First-principles data

According to rev-vdW-DF2, the reaction Ti(NH3)F4* → Ti(NH2)F4* + H* on N/Ti-terminated TiN(100) has a N–H distance in the transition state, breaking bond of 1.40 angstrom, a rigid-slab imaginary frequency at the first-order saddle point, given as a positive number of 1438 cm-1, a Bader charge on the adsorbate in the transition state (net) of -0.72 e and a ZPE correction to Ea,fwd of -0.14 eV.
According to r2SCAN+rVV10, a free-standing (112) film of 8 cation layers cut from tetragonal (P42/nmc) ZrO2 (indexed on a 3.6 × 3.6 × 5.2 Å cell, with 3 H2O taken up on each face per 37 Å² cell) (remark: not checked against measurements; it may have no barrier to the lower form; only metastable) has an effective coordination number (ECoN) of cation layer 1, counted from the surface (average of the two surfaces) of 5.9, an effective coordination number (ECoN) of cation layer 2, counted from the surface (average of the two surfaces) of 6.4, an effective coordination number (ECoN) of cation layer 3, counted from the surface (average of the two surfaces) of 6.4 and an effective coordination number (ECoN) of cation layer 4, counted from the surface (average of the two surfaces) of 6.4.
According to r²SCAN, a boron dopant on a carbon site complexed with an oxygen dopant on a carbon site (BC–OC) in 4H-silicon carbide (ground-state structure at each charge state q) (remark: not checked against measurements) has a lowest principal value of the force dipole tensor at defect charge q = 0 (positive when it dilates the crystal) of 2.5 eV, an intermediate eigenvalue of the elastic dipole tensor in charge state 0 (positive for lattice expansion) of 5.0 eV and a largest eigenvalue of the defect force-dipole tensor at charge 0 (positive when the defect expands the lattice) of 19.9 eV.
At the PBEsol + defect scattering theory level, the chlorine interstitial (Cl_i) in niobium disilicide (space group P6222) (remark: not checked against measurements; a host atom left its site as it relaxed; another form has nearly the same energy) shows an isotropic average of the dilute-limit defect resistivity per at.% of 80.2 μΩ cm per at.%.
At the r2SCAN on HSE06 geometries level, B on Si's site next to B on Si's site in β-Si3N4 (space group P63/m) (charge -1, spin 1/2, about Cs symmetry, nucleus: N with 1 B at 1.60 Å and 2 Si at 1.73 Å, 2.7 Å from the atom with the most spin, mean of 2 alike) shows a ¹⁴N quadrupole coupling constant e²qQ/h of -2.58 MHz and a Voronoi spin population of the atom of 0.017 electrons.
At the HSE level, a Ru(0001)/a-SiO2/Ru(0001) stack with 1.1 additional O atoms per nm² (IF2) (remark: one small model of the interface; run without spin; this method failed its lab check) shows an E_CBM(oxide) − EF of 3.33 eV.
According to r2SCAN + Landauer transport, Mn occupying Al sites at a symmetric tilt boundary in CsCl-type RuAl (Σ = 5, boundary plane (310), tilt axis [001]) (solute coverage 1.18 atoms/nm²) (remark: this method missed its lab check on pure metals' clean boundaries; what a magnetic solute adds depends strongly on the functional; may not be converged) has a ΔγGB (specific resistance change from the clean GB) of 0.050 fΩ m², an areal resistance of 2.44 fΩ m², a 1 − T̄ (T̄ = mean electron transmission probability) of 76.1 % and a Landauer conductance per unit area of 0.3120 ×10¹⁵ S/m².
At the B2GP-PLYP-D3(BJ)//ωB97X-D3(BJ) level, the gas-phase dissociative electron attachment e⁻ + PH2(OEt) → PH2 + OEt⁻ (remark: not checked against measurements) shows a minimum energy thermochemically required for the reaction at 0 K of 1.73 eV.
According to transition-state theory on CCSD(T)//PBE0-D3(BJ), the gas-phase reaction AlCl3 + HF → AlFCl2 + HCl (remark: not checked against measurements; the saddle lies below the separated products; the reactants first form a complex; the barrier from the reactants' complex may be much higher) has a log10(k_obs/s⁻¹) under pseudo-first-order conditions, 100 Pa co-reactant, 200 °C of 6.9, a log10(k_obs/s⁻¹) under pseudo-first-order conditions, 100 Pa co-reactant, 300 °C of 6.2 and a log10(k_obs/s⁻¹) under pseudo-first-order conditions, 100 Pa co-reactant, 400 °C of 5.8.
At the r2SCAN+rVV10 level, the band of the O-H stretch of hydrogen-bonded OH bonded to two Al (the 2nd highest in wavenumber of 3 such; one mode per cell) at the reacting site after the step O-H* + SiMe3Cl → O-SiMe3* + HCl on hydroxylated (0001) surface of α-Al2O3 at a bridging OH coverage of 15.3 nm⁻² (computational cell 1.4 nm² in area) (remark: not checked against measurements; the product may have lower forms) shows an integrated IR absorption intensity per cell, polarised along the surface normal of 0.9 km/mol.
At the LDA on r2SCAN+rVV10 geometries level, a free-standing (111) slab of polar orthorhombic (Pca21) HfO2 with 5 cation layers (bulk P along [001], H2O surface density of 2 per 45 Å² on each of the two faces) (remark: not checked against measurements; sensitive to the arrangement of H) shows a difference in vacuum energy level, positively poled face minus negatively poled face of -1.46 eV.
At the r2SCAN on r2SCAN+rVV10 geometries level, the 180° domain wall on (10-10) in wurtzite Al0.574Zn0.213Ti0.213N (the zigzag inversion boundary IDB*, one random arrangement of 216 sites) (remark: not checked against measurements; the path didn't fully converge) shows an average domain wall migration barrier per unit area for a one-step advance of a flat wall of 327 mJ/m².